Relaxed structures from a DFT study of Ba on Al's site in Al7BN8 (Cm)

They can include metastable forms and reference structures, such as a clean host or a free molecule. Learned potentials proposed many of the starting structures, and made any amorphous part.

A periodic cell (Al104B15BaN120, charge +2, atomic moments summing to 0.7 μB), relaxed in r2SCAN with forces of up to 0.22 eV/Å left:
240
Lattice="9.7746 -9.1373 5.2844 -9.7746 -9.1373 -5.2844 4.8652 -9.1373 -10.5552" pbc="T T T"
Al -4.883 -18.253 -15.801
Ba -1.963 -16.645 -14.114
Al -5.047 -16.638 -13.159
N -1.721 -19.795 -12.984
N -3.285 -17.995 -12.415
N 0.838 -21.36 -12.285
N 0.689 -18.245 -12.288
N -4.282 -15.19 -12.279
N 0.906 -15.073 -12.233
B -2.205 -18.826 -11.962
Al -2.633 -14.557 -11.968
N 2.985 -21.337 -10.684
N 2.971 -15.129 -10.673
N -1.926 -12.228 -10.701
N 3.117 -24.341 -10.552
N -1.781 -18.421 -10.59
N -1.77 -15.241 -10.553
Al -0.018 -12.174 -10.562
Al 0.129 -21.346 -10.536
Al 0.108 -18.301 -10.538
N 3.134 -18.279 -10.536
Al -4.969 -15.255 -10.537
Al 0.107 -15.219 -10.517
N 3.13 -12.157 -10.515
Al 2.465 -22.876 -9.662
N -4.289 -16.766 -9.665
Al -2.409 -16.772 -9.671
N 0.619 -16.763 -9.657
Al 2.502 -16.768 -9.657
N -4.262 -13.763 -9.656
N 0.591 -10.689 -9.657
Al 2.454 -10.665 -9.66
N 5.309 -25.899 -9.568
N 5.491 -22.803 -9.632
N 0.645 -19.807 -9.633
Al 2.517 -19.797 -9.636
N 5.487 -19.821 -9.64
N 5.472 -16.717 -9.649
N 0.588 -13.672 -9.626
N 5.491 -13.729 -9.63
Al 2.477 -13.603 -9.573
N 5.511 -10.64 -9.584
Al -2.386 -13.735 -9.531
Al 4.86 -22.815 -7.901
N 7.958 -22.623 -7.871
Al 0.076 -19.823 -7.854
Al 4.941 -19.781 -7.865
Al 9.844 -19.771 -7.859
Al 0.077 -16.759 -7.862
Al 4.948 -16.766 -7.864
Al 9.838 -16.74 -7.864
Al -4.841 -13.717 -7.86
Al 4.956 -13.72 -7.851
Al 4.804 -10.782 -7.89
Al -4.842 -10.691 -7.864
Al 0.064 -10.673 -7.881
N 2.99 -22.958 -7.814
N 7.911 -19.896 -7.792
N 3.036 -19.697 -7.812
N 3.042 -16.864 -7.838
N -1.845 -16.66 -7.843
N 7.918 -16.633 -7.809
N -1.839 -13.861 -7.765
N 7.929 -13.879 -7.808
Al 0.071 -13.736 -7.836
N 3.035 -13.578 -7.773
N -6.752 -10.905 -7.793
N 2.95 -10.81 -7.808
N -1.84 -10.595 -7.85
N 2.884 -7.43 -7.782
N 0.644 -21.327 -6.983
Al 2.476 -21.325 -6.978
N 5.71 -21.33 -7.021
N 10.432 -21.282 -6.99
B 7.335 -21.193 -7.03
N 0.816 -18.291 -7.031
B 2.454 -18.324 -7.001
N 5.538 -18.282 -7.012
N 10.599 -18.259 -7.022
Al 7.37 -18.25 -6.977
N 0.661 -15.251 -7
Al 2.503 -15.252 -6.978
B 7.344 -15.254 -7.006
N -4.064 -15.247 -7.029
B -2.435 -15.25 -6.983
N 5.709 -15.238 -7.023
N 10.433 -15.241 -7
Al 7.391 -12.311 -6.951
B -7.306 -12.197 -7.027
N -4.233 -12.211 -7.009
Al -2.397 -12.198 -6.985
N 0.803 -12.203 -7.014
B 2.416 -12.192 -6.989
N 5.551 -12.186 -6.992
N -3.996 -9.191 -7.044
B -2.411 -9.222 -7.048
N 0.64 -9.157 -7.029
Al 2.46 -9.135 -6.986
N 5.151 -9.136 -6.985
N 2.974 -18.322 -5.491
N -1.863 -9.237 -5.519
N 12.743 -18.281 -5.402
N -1.901 -15.26 -5.419
N 7.877 -15.243 -5.418
N -6.775 -12.229 -5.377
N 2.967 -12.188 -5.404
N 2.93 -6.104 -5.378
N 3.127 -21.346 -5.259
Al 4.994 -21.33 -5.252
Al 0.14 -18.28 -5.257
Al 4.872 -18.282 -5.29
N 8.028 -18.305 -5.271
Al 9.9 -18.273 -5.27
Al 0.003 -15.259 -5.279
N 3.142 -15.257 -5.257
Al 5.02 -15.257 -5.262
Al 9.771 -15.239 -5.288
Al -4.878 -12.195 -5.283
N -1.749 -12.23 -5.276
Al 0.112 -12.219 -5.269
Al 4.865 -12.204 -5.277
N -6.526 -9.264 -5.266
Al -4.696 -9.178 -5.296
Al 0.018 -9.176 -5.317
Al 0.12 -6.08 -5.269
N 8.017 -12.227 -5.233
N 3.007 -9.15 -5.224
Al 4.828 -9.175 -5.131
Al -2.279 -7.684 -4.609
N 0.623 -19.823 -4.351
Al 2.506 -19.836 -4.357
N 5.481 -19.79 -4.366
Al 7.36 -19.776 -4.377
Al -2.368 -16.797 -4.357
Al 2.528 -16.802 -4.402
N 5.56 -16.798 -4.418
Al 7.41 -16.8 -4.39
N 0.636 -16.738 -4.359
N 10.383 -16.732 -4.376
Al 12.269 -16.707 -4.396
N 0.608 -13.752 -4.368
Al 2.481 -13.765 -4.392
N -4.266 -13.7 -4.371
Al -2.389 -13.71 -4.382
N 5.493 -13.692 -4.371
Al 7.377 -13.723 -4.359
N 10.368 -13.746 -4.351
Al -7.248 -10.672 -4.388
N -4.203 -10.711 -4.358
Al -2.339 -10.737 -4.391
N 0.576 -10.669 -4.363
Al 2.439 -10.663 -4.359
N 5.499 -10.698 -4.354
N -4.191 -7.56 -4.41
N 0.558 -7.65 -4.388
Al 2.463 -4.542 -4.359
Al 7.379 -10.797 -4.271
Al 2.419 -7.643 -4.348
N 0.578 -4.543 -4.341
N -1.881 -7.883 -2.772
N 3.192 -17.036 -2.739
N 7.95 -16.887 -2.552
Al 0.172 -16.756 -2.56
Al 4.991 -16.837 -2.647
Al 9.849 -16.769 -2.601
N 3.022 -13.758 -2.553
Al -4.789 -13.741 -2.595
Al 0.062 -13.684 -2.598
Al 4.956 -13.736 -2.597
Al 9.828 -13.689 -2.578
Al -4.676 -10.688 -2.586
Al 0.084 -10.7 -2.585
Al 4.955 -10.664 -2.563
Al -0.001 -7.662 -2.621
Al 4.953 -7.636 -2.573
Al -3.747 -7.534 -2.601
Al 0.097 -4.572 -2.556
N -1.788 -16.875 -2.519
N -1.836 -13.619 -2.539
N 7.918 -13.581 -2.52
N -1.825 -10.928 -2.528
N 7.93 -10.816 -2.482
N 3.041 -10.509 -2.542
N 3.028 -7.755 -2.529
N -1.842 -4.631 -2.451
N 3.021 -4.496 -2.527
N 5.556 -15.272 -1.795
Al 7.394 -15.245 -1.751
N 0.814 -9.15 -1.753
N 0.7 -18.276 -1.671
Al 2.556 -18.345 -1.674
Al -2.367 -15.249 -1.716
N 0.874 -15.156 -1.714
N 10.556 -15.214 -1.732
B 12.128 -15.246 -1.74
B -2.394 -12.254 -1.739
N 0.679 -12.189 -1.717
N 5.708 -12.202 -1.739
B 7.343 -12.206 -1.705
Al 2.512 -12.111 -1.71
Al -2.295 -9.352 -1.7
B 2.455 -9.122 -1.739
N 5.548 -9.148 -1.72
Al 7.393 -9.149 -1.696
N 0.605 -6.141 -1.745
Al 2.469 -6.125 -1.711
N 0.824 -3.053 -1.722
Al -2.367 -2.93 -1.682
B 2.383 -14.806 -1.567
B -2.481 -5.588 -1.461
N 3.04 -14.966 -0.261
Al 4.919 -15.185 -0.095
N 7.867 -12.192 -0.101
N 2.983 -9.114 -0.129
Al 0.137 -15.241 0.041
N 8.029 -15.217 -0.009
Al 0.004 -12.183 -0.01
Al 5.033 -12.166 0.017
Al 9.764 -12.173 0.017
N 3.16 -12.092 0.007
Al 0.154 -9.135 0.014
Al 4.89 -9.131 0.001
N 8.036 -9.141 0.019
Al 0.024 -6.073 -0.005
N 3.13 -6.108 0.005
Al 5.013 -6.105 0.016
Al 0.154 -3.037 0.031
N 5.527 -13.727 0.912
Al 7.398 -13.743 0.912
Al 2.493 -13.568 0.859
Al 2.499 -10.643 0.906
N 5.515 -10.626 0.923
Al 7.399 -10.621 0.916
Al 2.496 -7.579 0.91
N 5.517 -7.643 0.918
Al 2.511 -4.624 0.907
Al 4.988 -13.622 2.663
Al 9.884 -10.627 2.718
N 7.96 -10.5 2.752
B 7.383 -9.113 3.56

A periodic cell (Al41B6BaN48, charge +3, net moment 2 μB), relaxed in HSE06 with forces of up to 0.15 eV/Å left:
96
Lattice="9.7657 0 0.0055 4.8829 -9.1373 0.0027 -0.0177 0 -10.5579" pbc="T T T"
Al 5.018 -6.073 -10.549
Al 9.916 -3.013 -10.549
Al 12.378 -7.628 -9.881
N 10.417 -7.528 -9.724
Al 2.473 -4.606 -9.682
Al 7.352 -4.414 -9.686
Al 2.515 -1.52 -9.681
N 5.529 -1.539 -9.655
Al 7.38 -1.506 -9.695
N 5.278 -7.607 -9.625
N 10.375 -4.572 -9.645
N 5.477 -4.509 -9.642
N 10.403 -1.477 -9.608
Ba 7.755 -7.527 -8.927
N 12.621 -7.749 -8.01
Al 4.666 -7.52 -7.935
Al 10.785 -7.515 -7.911
Al 4.902 -4.533 -7.902
Al 9.833 -4.504 -7.893
N 7.935 -4.383 -7.853
Al 9.716 -1.605 -7.91
Al 5.071 -1.522 -7.884
N 3.008 -4.687 -7.764
N 7.851 -1.732 -7.811
N 3.161 -1.497 -7.759
N 6.507 -8.798 -7.12
N 5.183 -9.101 -7.01
N 10.422 -9.095 -7.03
N 5.465 -6.08 -7.036
N 10.645 -5.931 -6.954
Al 2.491 -3.068 -6.954
N 5.724 -3.071 -7.007
B 7.331 -3.004 -7.02
N 10.431 -3.005 -7.001
Al 7.416 -0.131 -6.98
B 12.134 -5.674 -6.776
Al 7.155 -5.556 -6.743
B 2.7 -0.533 -6.739
N 12.735 -6.022 -5.416
N 7.864 -3.072 -5.426
N 3.121 -0.174 -5.38
Al 4.854 -6.091 -5.274
N 7.995 -6.112 -5.271
Al 5.005 -3.055 -5.259
Al 9.763 -3.029 -5.281
Al 5.003 -0.019 -5.278
Al 9.872 -6.078 -5.242
N 3.128 -3.078 -5.25
N 7.925 -0.014 -5.235
Al 9.746 -0.021 -5.14
Al 7.361 -7.698 -4.529
N 5.499 -7.602 -4.395
N 10.418 -7.618 -4.416
Al 12.266 -7.618 -4.376
N 5.513 -4.608 -4.384
N 10.347 -4.527 -4.356
N 5.509 -1.532 -4.355
N 10.404 -1.538 -4.361
Al 7.381 -4.578 -4.302
Al 2.462 -4.509 -4.314
Al 2.516 -1.633 -4.286
Al 7.363 -1.528 -4.349
N 8.116 -7.989 -2.839
Al 9.96 -7.661 -2.628
N 12.866 -7.696 -2.567
Al 5.03 -7.586 -2.571
Al 4.94 -4.507 -2.603
Al 9.849 -4.548 -2.573
Al 4.963 -1.532 -2.576
Al 9.876 -1.499 -2.568
N 7.974 -1.371 -2.566
N 7.917 -4.599 -2.522
N 3.044 -4.428 -2.529
N 3.053 -1.753 -2.501
N 10.435 -6.099 -1.8
Al 12.286 -6.072 -1.752
N 5.782 -5.991 -1.754
N 5.798 -0.02 -1.783
B 7.401 -0.043 -1.768
N 5.595 -9.115 -1.728
B 2.48 -3.062 -1.723
N 5.574 -3.03 -1.72
N 10.618 -3.039 -1.736
Al 7.407 -2.929 -1.7
Al 2.536 -0.128 -1.668
B 7.241 -5.572 -1.544
N 7.899 -5.809 -0.279
N 7.912 -0.046 -0.254
Al 9.788 -6.017 -0.097
N 2.989 -3.073 -0.114
Al 4.936 -9.112 -0.01
N 12.918 -6.035 -0.041
Al 4.878 -3.018 -0.019
N 8.065 -2.963 0.005
N 3.248 -0.115 -0.021
Al 5.081 -0.003 -0.033

A periodic cell (Al41B6BaN48, charge +2, net moment 1 μB), relaxed in HSE06 with forces of up to 0.12 eV/Å left:
96
Lattice="9.7657 0 0.0055 4.8829 -9.1373 0.0027 -0.0177 0 -10.5579" pbc="T T T"
Al 5.014 -6.07 -10.549
Al 12.374 -7.632 -9.884
N 10.416 -7.532 -9.718
Al 2.467 -4.611 -9.682
Al 7.352 -4.422 -9.697
Al 2.514 -1.524 -9.706
N 5.53 -1.537 -9.654
Al 7.38 -1.507 -9.696
N 5.273 -7.61 -9.629
N 10.371 -4.575 -9.644
N 5.474 -4.506 -9.637
N 10.403 -1.48 -9.612
Ba 7.76 -7.54 -8.942
N 12.619 -7.763 -8.012
Al 4.665 -7.524 -7.936
Al 10.785 -7.514 -7.907
Al 4.907 -4.531 -7.896
Al 9.829 -4.506 -7.893
N 7.928 -4.389 -7.851
Al 9.722 -1.608 -7.913
Al 5.067 -1.516 -7.884
N 3.01 -4.681 -7.76
N 7.857 -1.736 -7.811
N 3.153 -1.492 -7.769
N 6.51 -8.771 -7.122
N 5.19 -9.104 -7.018
N 10.418 -9.093 -7.024
N 5.457 -6.08 -7.037
N 10.65 -5.928 -6.951
Al 2.492 -3.06 -6.953
N 5.72 -3.065 -7.005
B 7.33 -3.008 -7.016
N 10.431 -3.009 -7.001
Al 7.411 -0.139 -6.973
B 12.136 -5.663 -6.767
Al 7.163 -5.599 -6.76
B 2.7 -0.521 -6.749
N 12.74 -6.016 -5.414
N 7.864 -3.07 -5.427
N 3.118 -0.177 -5.397
Al 4.86 -6.094 -5.269
N 7.999 -6.118 -5.281
Al 5.005 -3.053 -5.253
Al 9.763 -3.027 -5.278
Al 4.991 -0.008 -5.265
Al 9.873 -6.081 -5.237
N 3.127 -3.07 -5.248
N 7.933 -0.013 -5.233
Al 9.758 -0.013 -5.141
Al 7.4 -7.7 -4.439
N 5.508 -7.599 -4.403
N 10.429 -7.61 -4.418
Al 12.266 -7.621 -4.357
N 5.516 -4.606 -4.381
N 10.351 -4.524 -4.359
N 5.509 -1.529 -4.354
N 10.408 -1.537 -4.365
Al 7.387 -4.592 -4.308
Al 2.466 -4.504 -4.31
Al 2.526 -1.615 -4.275
Al 7.364 -1.525 -4.345
N 8.063 -7.88 -2.78
Al 9.855 -7.664 -2.642
N 12.891 -7.705 -2.561
Al 5.069 -7.589 -2.574
Al 9.847 -4.564 -2.574
Al 4.945 -4.508 -2.595
Al 4.948 -1.513 -2.575
Al 9.884 -1.498 -2.566
N 7.976 -1.377 -2.566
N 7.917 -4.604 -2.527
N 3.047 -4.44 -2.528
N 3.041 -1.765 -2.486
N 10.439 -6.11 -1.804
Al 12.281 -6.091 -1.757
N 5.802 -0.006 -1.79
B 7.397 -0.033 -1.774
N 5.598 -9.126 -1.723
N 5.767 -5.987 -1.741
B 2.479 -3.061 -1.733
N 5.568 -3.018 -1.723
N 10.612 -3.049 -1.738
Al 7.403 -2.942 -1.705
Al 2.561 -0.055 -1.713
B 7.26 -5.64 -1.568
N 7.901 -5.817 -0.27
N 7.911 -0.048 -0.252
Al 9.788 -6.023 -0.107
N 2.99 -3.084 -0.113
Al 4.935 -9.117 -0.019
N 12.914 -6.039 -0.039
Al 4.879 -3.016 -0.021
N 8.061 -2.964 0.004
Al 9.928 -3.019 0.005
N 3.252 -0.122 -0.034
Al 5.085 -0.003 -0.047

A periodic cell (Al41B6BaN48, charge +1, net moment 2 μB), relaxed in HSE06 with forces of up to 0.14 eV/Å left:
96
Lattice="9.7657 0 0.0055 4.8829 -9.1373 0.0027 -0.0177 0 -10.5579" pbc="T T T"
N 8.035 -3.001 -10.548
Al 9.911 -3.028 -10.544
Al 12.43 -7.596 -9.651
Al 2.528 -1.547 -9.697
N 10.4 -1.466 -9.653
N 4.843 -7.652 -9.622
N 10.352 -7.598 -9.625
Al 2.456 -4.583 -9.633
N 5.497 -4.594 -9.649
N 10.357 -4.567 -9.62
Al 7.36 -4.426 -9.643
N 5.51 -1.605 -9.609
Al 7.358 -1.559 -9.632
Ba 7.316 -7.56 -9.533
Al 4.952 -4.595 -7.864
Al 9.835 -4.552 -7.85
Al 4.952 -1.533 -7.854
Al 9.87 -1.521 -7.871
Al 4.781 -7.607 -7.786
Al 10.057 -7.636 -7.793
N 3.043 -4.706 -7.807
N 7.921 -4.479 -7.813
N 7.944 -1.66 -7.801
N 3.035 -1.381 -7.798
N 12.665 -7.476 -7.698
N 8.1 -7.801 -7.298
N 5.724 -9.109 -7.02
N 5.545 -6.122 -7.008
N 10.59 -6.049 -6.974
Al 2.502 -3.055 -7.002
N 5.721 -3.067 -7.018
B 7.328 -3.023 -6.982
N 10.43 -3.036 -7.007
N 5.57 -0.066 -6.959
B 12.192 -6.095 -6.948
Al 7.371 -6.026 -6.863
Al 7.386 -0.052 -6.94
B 2.479 -0.049 -6.878
N 12.746 -6.093 -5.388
N 7.86 -3.042 -5.432
Al 4.875 -6.098 -5.268
N 3.142 -3.062 -5.289
Al 5.012 -3.053 -5.265
Al 9.763 -3.042 -5.297
Al 0.142 -0.004 -5.251
N 2.978 -0.043 -5.339
Al 4.889 -0.028 -5.257
N 8.022 -6.068 -5.181
Al 9.898 -6.084 -5.228
N 8.038 -0.01 -5.239
N 10.379 -7.65 -4.371
Al 12.266 -7.656 -4.362
N 5.506 -7.59 -4.357
N 5.495 -4.599 -4.362
Al 7.364 -4.561 -4.372
Al 2.5 -4.536 -4.384
N 10.386 -4.525 -4.368
Al 2.484 -1.615 -4.365
N 10.378 -1.557 -4.365
N 5.506 -1.523 -4.353
Al 7.383 -1.495 -4.363
Al 7.378 -7.585 -4.338
Al 4.971 -7.635 -2.577
Al 9.838 -7.621 -2.594
N 7.921 -4.652 -2.559
Al 4.956 -4.553 -2.583
Al 9.849 -4.566 -2.601
N 3.029 -1.718 -2.567
Al 4.942 -1.552 -2.58
Al 9.854 -1.517 -2.586
N 12.825 -7.751 -2.528
N 7.918 -7.485 -2.512
N 3.046 -4.438 -2.549
N 7.937 -1.399 -2.538
N 10.438 -6.095 -1.787
Al 12.259 -6.092 -1.774
B 7.353 -6.022 -1.814
B 2.465 -3.074 -1.753
N 5.729 -0.011 -1.794
B 7.318 -0.03 -1.756
N 5.713 -6.093 -1.714
N 5.552 -3.051 -1.709
N 10.601 -3.054 -1.743
Al 7.388 -3.012 -1.706
Al 2.527 -0.069 -1.746
N 0.677 -0.004 -1.705
N 8.025 -5.738 -0.415
N 7.764 -0.062 -0.185
N 2.985 -3.104 -0.139
N 3.307 -0.242 -0.139
Al 4.838 -6.06 -0.016
Al 9.949 -6.068 -0.036
N 12.758 -6.032 -0.032
Al 4.875 -3.059 -0.004
Al 5.123 -0.053 -0.011
Al 9.642 -0.057 -0.044

A periodic cell (Al41B6BaN48, charge -1), relaxed in HSE06:
96
Lattice="9.7657 0 0.0055 4.8829 -9.1373 0.0027 -0.0177 0 -10.5579" pbc="T T T"
Al 4.834 -6.012 -10.51
Al 4.86 -2.995 -10.541
Al 9.919 -3.013 -10.528
N 8.061 -2.942 -10.513
Al 2.578 -1.668 -9.775
Ba 7.31 -7.755 -9.659
N 10.447 -1.433 -9.651
N 4.837 -7.617 -9.598
N 10.329 -7.572 -9.618
Al 12.407 -7.571 -9.625
Al 2.461 -4.591 -9.631
N 5.486 -4.523 -9.613
N 10.371 -4.544 -9.599
Al 7.381 -4.401 -9.608
N 5.634 -1.578 -9.619
Al 7.442 -1.51 -9.591
N 3.196 -1.831 -8.082
Al 4.984 -1.581 -7.903
Al 9.92 -7.623 -7.772
Al 4.793 -7.534 -7.778
N 3.032 -4.806 -7.786
Al 4.945 -4.551 -7.838
Al 9.852 -4.525 -7.83
N 7.94 -4.4 -7.756
N 8.026 -1.593 -7.769
Al 9.97 -1.464 -7.843
N 12.679 -7.48 -7.679
N 8.065 -7.671 -7.327
N 5.772 -8.996 -6.959
N 5.556 -6.064 -6.973
B 12.201 -6.1 -6.967
N 10.584 -6.044 -6.97
Al 2.534 -3.132 -7.041
N 5.779 -3.053 -6.988
B 7.37 -3.039 -6.952
N 10.456 -3.011 -6.979
N 5.539 -0.072 -6.983
Al 7.402 -5.998 -6.856
Al 7.366 -0.026 -6.936
B 7.287 -8.708 -6.653
N 12.767 -6.079 -5.377
N 7.876 -3.01 -5.386
Al 9.758 -9.121 -5.27
N 3.148 -3.064 -5.31
Al 5.016 -3.014 -5.264
Al 9.77 -3.02 -5.277
N 2.956 -0.017 -5.341
Al 5.015 -9.098 -5.202
N 12.922 -9.121 -5.225
Al 4.89 -6.057 -5.244
Al 9.888 -6.071 -5.225
N 8.011 -6.02 -5.123
N 10.433 -7.623 -4.392
Al 2.496 -4.533 -4.391
Al 2.485 -1.605 -4.402
N 10.38 -1.527 -4.357
Al 7.417 -7.576 -4.287
Al 12.299 -7.62 -4.349
N 5.528 -7.546 -4.318
N 5.489 -4.551 -4.336
Al 7.352 -4.523 -4.33
N 10.378 -4.51 -4.348
N 5.492 -1.48 -4.343
Al 7.378 -1.461 -4.346
N 8.062 -7.863 -2.646
Al 9.861 -7.667 -2.611
Al 9.822 -4.564 -2.573
N 3.032 -4.487 -2.571
Al 4.926 -4.489 -2.571
N 3.014 -1.831 -2.616
Al 4.921 -1.504 -2.559
Al 9.882 -1.5 -2.569
N 12.886 -7.717 -2.512
Al 5.057 -7.577 -2.525
N 7.883 -4.546 -2.52
N 7.977 -1.35 -2.533
N 10.702 -9.135 -1.797
N 10.406 -6.107 -1.777
Al 12.237 -6.102 -1.75
B 2.48 -3.13 -1.78
Al 2.579 -0.191 -1.795
N 5.603 -9.125 -1.669
B 12.256 -9.134 -1.747
N 5.751 -5.967 -1.652
N 10.589 -3.058 -1.738
N 5.558 -3 -1.698
Al 7.395 -2.902 -1.658
B 7.265 -5.551 -1.527
N 7.976 -5.684 -0.275
N 2.987 -3.189 -0.238
N 3.443 -0.44 -0.241
N 7.802 -0.018 -0.172
Al 9.825 -6.026 -0.029
N 12.771 -6.033 -0.025
Al 5.203 -0.052 -0.019
Al 9.656 -0.022 -0.022

A periodic cell (Al41B6BaN48, net moment 1 μB), relaxed in HSE06:
96
Lattice="9.7657 0 0.0055 4.8829 -9.1373 0.0027 -0.0177 0 -10.5579" pbc="T T T"
Al 4.858 -6.013 -10.505
Al 4.889 -3.018 -10.541
N 8.054 -2.95 -10.51
Al 9.906 -3.014 -10.531
Ba 7.349 -7.867 -9.705
Al 2.531 -1.716 -9.718
N 4.909 -7.609 -9.598
N 10.307 -7.574 -9.625
Al 12.388 -7.548 -9.612
Al 2.469 -4.593 -9.62
N 5.488 -4.522 -9.605
N 10.377 -4.538 -9.602
Al 7.38 -4.412 -9.596
N 5.622 -1.578 -9.626
Al 7.442 -1.524 -9.577
N 10.436 -1.429 -9.648
N 3.191 -1.794 -8.059
Al 4.99 -1.572 -7.895
Al 9.908 -7.61 -7.769
Al 4.807 -7.523 -7.778
N 3.034 -4.788 -7.783
Al 4.947 -4.547 -7.831
Al 9.854 -4.514 -7.828
N 7.943 -4.389 -7.752
N 8.02 -1.587 -7.766
Al 9.957 -1.456 -7.828
N 12.688 -7.465 -7.691
N 8.038 -7.66 -7.365
N 5.768 -8.992 -6.955
N 5.554 -6.054 -6.966
B 12.202 -6.088 -6.965
N 10.585 -6.038 -6.975
Al 2.535 -3.119 -7.028
N 5.779 -3.045 -6.991
N 10.459 -3 -6.976
N 5.539 -0.055 -6.991
Al 7.397 -5.986 -6.858
B 7.371 -3.036 -6.948
Al 7.369 -0.01 -6.939
B 7.276 -8.698 -6.661
N 12.766 -6.07 -5.376
N 7.88 -3.006 -5.382
N 7.844 -9.131 -5.342
Al 9.764 -9.109 -5.276
N 3.155 -3.054 -5.3
Al 5.024 -3.013 -5.266
Al 9.774 -3.013 -5.272
Al 5.016 -9.089 -5.197
N 12.924 -9.111 -5.228
Al 4.891 -6.05 -5.24
Al 9.892 -6.06 -5.226
N 8.016 -6.015 -5.128
N 10.431 -7.615 -4.392
Al 12.297 -7.613 -4.353
Al 2.498 -4.526 -4.388
Al 2.493 -1.59 -4.413
N 5.501 -1.472 -4.36
Al 7.386 -1.454 -4.356
Al 7.416 -7.557 -4.287
N 5.527 -7.539 -4.31
N 5.494 -4.546 -4.333
Al 7.359 -4.522 -4.325
N 10.381 -4.502 -4.345
N 10.39 -1.517 -4.349
N 8.058 -7.835 -2.629
Al 9.864 -7.651 -2.617
Al 9.83 -4.562 -2.573
N 3.032 -4.472 -2.562
Al 4.93 -4.488 -2.574
N 3.039 -1.814 -2.599
Al 4.955 -1.514 -2.59
Al 9.872 -1.501 -2.57
N 12.878 -7.718 -2.506
Al 5.048 -7.567 -2.524
N 7.89 -4.555 -2.504
N 7.973 -1.343 -2.529
Al 2.538 -0.176 -1.865
N 10.698 -9.135 -1.814
B 12.26 -9.122 -1.767
N 10.407 -6.101 -1.766
B 2.483 -3.126 -1.783
N 5.591 -9.122 -1.662
Al 12.239 -6.093 -1.741
N 5.747 -5.966 -1.654
N 5.565 -2.998 -1.701
N 10.596 -3.05 -1.734
Al 7.399 -2.908 -1.659
B 7.259 -5.565 -1.521
N 3.463 -0.515 -0.286
N 7.947 -5.724 -0.247
N 3.01 -3.156 -0.238
N 7.778 -0.004 -0.149
Al 9.81 -6.016 -0.028
N 12.791 -6.027 -0.017
Al 5.321 -0.045 -0.028
Al 9.638 -0.012 -0.015

A periodic cell (Al41B6BaN48, charge +1), relaxed in HSE06 with forces of up to 0.14 eV/Å left:
96
Lattice="9.7657 0 0.0055 4.8829 -9.1373 0.0027 -0.0177 0 -10.5579" pbc="T T T"
Al 9.906 -3.028 -10.547
Al 12.373 -7.595 -9.671
N 5.487 -4.575 -9.652
Al 7.347 -4.424 -9.662
Al 2.501 -1.506 -9.678
N 5.047 -7.638 -9.632
N 10.366 -7.587 -9.628
Al 2.466 -4.584 -9.644
N 10.357 -4.576 -9.63
N 5.5 -1.583 -9.62
Al 7.363 -1.548 -9.65
N 10.382 -1.479 -9.644
Ba 7.522 -7.374 -9.393
Al 4.952 -4.602 -7.866
Al 9.83 -4.559 -7.858
Al 4.945 -1.539 -7.858
Al 9.856 -1.541 -7.867
Al 4.822 -7.626 -7.816
Al 10.109 -7.643 -7.783
N 3.039 -4.719 -7.804
N 7.917 -4.497 -7.824
N 7.931 -1.677 -7.806
N 3.027 -1.396 -7.786
N 12.686 -7.499 -7.74
N 8.039 -7.851 -7.338
N 5.541 -6.13 -7.008
N 10.594 -6.051 -6.977
B 12.207 -6.079 -6.96
Al 2.497 -3.065 -6.995
N 5.714 -3.07 -7.023
N 10.425 -3.053 -7.006
B 7.324 -3.02 -6.987
N 5.57 -0.075 -6.958
N 0.827 -0.004 -7.011
B 2.455 -0.087 -6.878
Al 7.394 -0.066 -6.947
Al 7.359 -6.024 -6.842
N 12.742 -6.098 -5.4
N 7.854 -3.046 -5.437
Al 4.869 -6.105 -5.273
N 3.137 -3.062 -5.28
Al 5.006 -3.058 -5.267
Al 9.758 -3.049 -5.296
N 2.97 -0.052 -5.339
Al 4.879 -0.035 -5.257
N 8.024 -6.075 -5.177
Al 9.897 -6.088 -5.227
Al 0.134 -0.015 -5.249
N 8.031 -0.015 -5.242
N 10.374 -7.656 -4.375
Al 12.259 -7.661 -4.368
N 5.498 -7.597 -4.366
N 5.491 -4.603 -4.371
Al 7.361 -4.566 -4.367
Al 2.498 -4.539 -4.381
N 10.386 -4.531 -4.371
N 10.373 -1.567 -4.361
N 5.501 -1.526 -4.354
Al 7.378 -1.5 -4.361
Al 7.37 -7.596 -4.341
Al 2.48 -1.617 -4.346
Al 4.962 -7.635 -2.587
Al 9.832 -7.618 -2.598
N 7.917 -4.651 -2.567
Al 4.953 -4.55 -2.591
Al 9.842 -4.561 -2.605
Al 4.942 -1.548 -2.582
Al 9.843 -1.515 -2.583
N 12.814 -7.75 -2.533
N 7.914 -7.481 -2.523
N 3.043 -4.432 -2.544
N 3.028 -1.7 -2.542
N 7.926 -1.395 -2.534
N 10.44 -6.091 -1.793
Al 12.268 -6.089 -1.767
B 7.338 -6.04 -1.82
N 5.721 -0.006 -1.78
N 5.703 -6.088 -1.748
B 2.46 -3.057 -1.743
N 10.596 -3.05 -1.743
N 5.546 -3.049 -1.713
Al 7.382 -3.021 -1.714
N 0.666 -0.004 -1.72
Al 2.51 -0.034 -1.723
B 7.326 -0.019 -1.75
N 7.955 -5.852 -0.386
N 7.806 -0.04 -0.173
Al 9.93 -6.056 -0.06
N 2.978 -3.076 -0.128
N 3.254 -0.153 -0.087
Al 4.893 -6.074 -0.022
N 12.799 -6.044 -0.025
Al 4.869 -3.051 -0.008
N 8.047 -3.003 0.004
Al 5.087 -0.041 -0.012
Al 9.702 -0.027 -0.028
